First-principles data

* D019 Co3W(0001), film thickness 8.1 Å: PBEsol average nearest-neighbor distance ⟨dNN⟩ 2.435 Å, height difference between the highest and lowest nuclei in the film 6.054 Å, minimum interatomic distance 2.428 Å
* orthorhombic GeSeSnTe (Pmc21), 2D slab, 1-layer-thick film: rev-vdW-DF2 average nearest-neighbor distance ⟨dNN⟩ 2.720 Å, distance between the outermost atomic planes 2.780 Å, unit-cell edge length a 4.201 Å, b-axis length 4.660 Å
* monoclinic Br4PbSn (C2/m), 2D slab, 1-layer-thick film: rev-vdW-DF2 average nearest-neighbor distance ⟨dNN⟩ 3.021 Å, distance between the outermost atomic planes 3.431 Å, unit-cell edge length a 4.345 Å, b-axis length 7.527 Å
* hexagonal SZr(10-10) (P63/mmc), film thickness 11.6 Å: r²SCAN average nearest-neighbor distance ⟨dNN⟩ 2.578 Å, height difference between the highest and lowest nuclei in the film 10.89 Å, minimum interatomic distance 2.496 Å
* cristobalite-type GeO2(100) (P41212), film thickness 5.0 Å: PBEsol average nearest-neighbor distance ⟨dNN⟩ 1.777 Å, height difference between the highest and lowest nuclei in the film 2.265 Å, minimum interatomic distance 1.765 Å
* trigonal Al2GaSb3(11-20) (P3m1), film thickness 8.7 Å: PBEsol average nearest-neighbor distance ⟨dNN⟩ 2.652 Å, height difference between the highest and lowest nuclei in the film 7.164 Å, minimum interatomic distance 2.630 Å
* rock-salt PbSe(001), film thickness 12.3 Å: PBEsol average nearest-neighbor distance ⟨dNN⟩ 2.864 Å, height difference between the highest and lowest nuclei in the film 9.044 Å, minimum interatomic distance 2.850 Å
* hcp Ru (P63/mmc), (0001) surface, 12.9 Å film: PBE average nearest-neighbor distance ⟨dNN⟩ 2.614 Å, height difference between the highest and lowest nuclei in the film 10.60 Å, minimum interatomic distance 2.592 Å